Simulation summary

We ran rev-vdW-DF2 on the CH(SiH2)CHCHCHCH ring adsorbed on Ni/Si-terminated NiSi(111) and found that its net Bader charge of the adsorbate is -1.72 e, its work function change upon adsorption at one adsorbate per 1.16 nm² is -0.45 eV and its upper end of the adsorbate's harmonic vibrational spectrum is 3003 cm⁻¹.

We ran RPBE-D3//r2SCAN+rVV10 on SiH4/OH:4H-SiC(0001), with each top-layer Si bonded to a single OH (coverage 1.02 per nm², intact) (remark: not checked against measurements; an idealized termination) and found that its energy of adsorption, negative when adsorption is favorable is -0.20 eV.

When Cl on Te's site in free-standing monolayer GaTe is calculated with r2SCAN+rVV10+SOC (remark: such values missed their lab check), the charge-state transition level (+/0) referenced to the VBM is 1.08 eV, the charge-state transition level (+/0) under the CBM is 0.63 eV, the ε(+1/0) vs. vacuum is -4.32 eV, the charge-state transition level (0/-) referenced to the VBM is 1.34 eV, the charge-state transition level (0/-) under the CBM is 0.37 eV and the ε(0/-1) vs. vacuum is -4.06 eV.

When the gas-phase dissociation WF2(OH)⁺ → WF2⁺ + OH is calculated with ωB97M-V//ωB97X-D3(BJ) (remark: not checked against measurements; a ground state's spin is unsure; spin-contaminated), the E_diss at 0 K is 5.35 eV.